Simulation summary

Formula	Symmetry	Case	Theory	Result
Cd3ZnTe2Se2	Cmm2, #35	+1.5% axial strain in the [010] direction	revPBE+D3	harmonic average of the effective mass of holes over crystal directions 0.192 m₀
Al3AsSb2	I-4m2	-	WC	harmonic average of the effective mass of holes over crystal directions 0.183 m₀
In3AlP3As	P3m1, #156	+0.75% axial strain in the [0001] direction	GGA-PBEsol	harmonic average of the effective mass of holes over crystal directions 0.146 m₀; E_strain 0.501 meV atom⁻¹; uniaxial stress (tension positive) 0.889 GPa
TiSi5C6	P3m1	-	GGA-PBE	harmonic average of the effective mass of holes over crystal directions 0.868 m₀